First-principles data

Calculations on a substitutional chlorine impurity at the sulfur site (Cl(S)) in ternary skutterudite Ge3Ir2S3 (site 18f at 0.03 0.19 0.83) with DD-RSH-CAM yield a transition level above valence band (+1/0) of 0.97 eV, a transition level below conduction band (+1/0) of 0.46 eV, a transition level above valence band (0/-1) of 1.07 eV and a transition level below conduction band (0/-1) of 0.36 eV.
Calculations on a substitutional palladium impurity at the hafnium site (Pd(Hf)) in amorphous Hf33.33O66.67 (mean over sites) with r2SCAN meta-GGA (remark: the same calculation in HSE06 failed its lab check; a learned potential made the glass) yield a transition level above valence band (-2/-4) of 2.79 eV.
With r2SCAN with HSE06 band edges, we obtain for a substitutional niobium impurity at the hafnium site (Nb(Hf)) in Hf2CuLaN4 (Cmcm) a transition level above valence band (+1/0) of 0.92 eV and a transition level below conduction band (+1/0) of 0.09 eV.
With HSE06 hybrid DFT, we obtain for a vacant tantalum site (Va(Ta)) in Pt3Ta2Se8 (Pbam) a transition level above valence band (+1/0) of 0.32 eV, a transition level below conduction band (+1/0) of 0.85 eV, a transition level above valence band (0/-1) of 0.69 eV and a transition level below conduction band (0/-1) of 0.48 eV.